## YSc2InN4 (space group I-4m2), Se_N (next to 1 In, 3 Sc and 2 Y), 1 in 16
PET-OMat-S (machine-learned potential) results
substitution energy: 2.51 eV

## SnGeSi10 (space group Cm)
DFT (LDA) results
direction-averaged hole mass mh (harmonic mean): 0.192 m0
ΔE_mix vs. Imm2 GeSi5 and Imm2 SnSi5: 4.641 meV atom⁻¹

## rock salt sodium fluoride (001) surface (space group Fm-3m), 4.5 Å film
HSE06@PBE results
electron affinity (EA): 0.93 eV

## m-hafnium(IV) oxide (001) surface, 5.2 Å film
HSE06@PBE results
VBM depth below vacuum: 8.37 eV

## BaPbSn2S4 (space group C2/m), (010) surface, 4.2 Å film
DFT-PBEsol results
VBM depth below vacuum: 4.39 eV

## NiPb3P4 (space group I-42m)
MACE-MPA-0 (machine-learned potential) results
V/N: 26.1 Å3/atom

## AlMo3C2N2 (space group P-3m1), O substituting for N, 12.5% O
LAK results
average DOS within approximately ±0.4 eV of the Fermi level: 0.232 states/eV per atom

## Cu3Co3S4Se2 (space group P3m1)
PBE+rVV10L results
average DOS within approximately ±0.4 eV of the Fermi level: 0.724 states/eV per atom
spin polarisation near the Fermi level: -8.78 %
largest local spin magnetic moment μ_spin: 0.822 μ_B